First-principles data

ordered In0.5Al0.5N [Pna2_1]; an independent-particle absorption spectrum (r2SCAN+rVV10, shifted to HSE06's gap); maximum theoretical power conversion efficiency (PCE) of a solar absorber layer 30 nm thick: 1.9 %; computed offset of the absorption edge above Eg: 0.02 eV; birefringence Δn at 589 nm: 0.067; 589 nm refractive index: 2.36